N vacancy close to the GaN(0001)/HfO₂ interface (1.5 Å into the GaN from interface 1, the Ga face, (0001), of GaN against HfO2, at a site bonded to 4 Ga) was studied in HSE06 (remark: one site in one model; a metastable level; this method missed its lab check), where its vertical trap level above E_V of GaN, charge state 0 → -1 equals 3.49 eV, its energy gained by relaxing the defect in charge state -1 from the geometry of charge state 0 equals 0.84 eV, its vertical trap level above E_V of GaN, charge state -1 → 0 equals 1.78 eV, its energy gained by relaxing the defect in charge state 0 from the geometry of charge state -1 equals 0.86 eV and its mass-weighted atomic displacement on charge capture or emission, ΔQ (0/-1) equals 3.5 amu^½ Å.

Within HSE06, N vacancy close to the GaN(1-100)/Si₃N₄ interface (1.6 Å into the GaN from interface 2, at a site bonded to 4 Ga) (remark: one site in one model; this method missed its lab check; includes rebonding) is found to have a vertical trap level above E_V of GaN, charge state 0 → -1 of 3.75 eV, an energy gained by relaxing the defect in charge state -1 from the geometry of charge state 0 of 0.82 eV, a vertical trap level above E_V of GaN, charge state -1 → 0 of 2.11 eV, an energy gained by relaxing the defect in charge state 0 from the geometry of charge state -1 of 0.81 eV and a mass-weighted atomic displacement on charge capture or emission, ΔQ (0/-1) of 3.5 amu^½ Å.

an N vacancy near the interface of SiO2 on the polar faces of GaN (5.9 Å into the GaN from interface 2, the N face, (000-1), of GaN against SiO2, at a site bonded to 4 Ga) was studied in HSE06 (remark: one site in one model; a metastable level; this method missed its lab check), where its vertical trap level above E_V of GaN, charge state +2 → +1 equals 1.39 eV, its energy gained by relaxing the defect in charge state +1 from the geometry of charge state +2 equals 0.93 eV, its vertical trap level above E_V of GaN, charge state +1 → +2 equals -0.30 eV, its energy gained by relaxing the defect in charge state +2 from the geometry of charge state +1 equals 0.75 eV and its mass-weighted atomic displacement on charge capture or emission, ΔQ (+2/+1) equals 3.8 amu^½ Å.

Within HSE06, interstitial hydrogen close to the interface between pseudomorphic Al₀.₅Ga₀.₅N and GaN(0001) (5.3 Å into the GaN from interface 1, the Ga face, (0001), of GaN against Al0.5Ga0.5N, bonded to 1 N at charge +1, bonded to 3 Ga at charge -1) (remark: one site in one model; one charge is only metastable; its depth differs with its charge; this method missed its lab check; includes rebonding) is found to have a vertical trap level above E_V of GaN, charge state 0 → +1 of 0.04 eV, an energy gained by relaxing the defect in charge state +1 from the geometry of charge state 0 of 3.75 eV and a mass-weighted atomic displacement on charge capture or emission, ΔQ (+1/0) of 7.5 amu^½ Å.

Within HSE06, V_Ga close to the coherent Al₀.₂₅Ga₀.₇₅N/GaN(0001) heterointerface, Al₀.₂₅Ga₀.₇₅N strained to GaN (1.6 Å into the Al0.25Ga0.75N from interface 1, the Ga face, (0001), of GaN against Al0.25Ga0.75N, at a site bonded to 4 N) (remark: one site in one model; a metastable level; a broken-symmetry spin state; this method missed its lab check) is found to have a vertical trap level above E_V of GaN, charge state +1 → 0 of 1.04 eV, an energy gained by relaxing the defect in charge state 0 from the geometry of charge state +1 of 0.36 eV, a vertical trap level above E_V of GaN, charge state 0 → +1 of 0.33 eV, an energy gained by relaxing the defect in charge state +1 from the geometry of charge state 0 of 0.35 eV and a mass-weighted atomic displacement on charge capture or emission, ΔQ (+1/0) of 1.5 amu^½ Å.